Calculated properties

BaGaAlSe4 (barium gallium aluminum selenide) [P4/nbm], under biaxial strain of +1.5% in the (001) plane, other dimensions fixed
functional: MACE-MPA-0 (machine-learned potential)
energy relative to the unstrained structure: 2.273 meV/atom
average in-plane stress (tensile positive): 0.767 GPa

In3GaP3As [Cm], +2.4% biaxial strain in the (001) plane, other dimensions held
functional: LDA
energy relative to the unstrained structure: 13.56 meV/atom
average in-plane stress (tensile positive): 3.522 GPa